crystal  space group  theory  K0 [GPa]
Mg3Sc4Ta  P4/mmm  PET-OMat-S (machine-learned potential)  54